DFT results

r2SCAN+rVV10 gives Ba₃Te₂F₂ (space group C2/m, no. 12) an elastic constant (C11) of 57.4 GPa, an elastic constant (C12) of 16.1 GPa, an elastic constant (C13) of 24.8 GPa, an elastic constant (C22) of 74.9 GPa, an elastic constant (C23) of 40.2 GPa and an elastic constant (C33) of 68.0 GPa.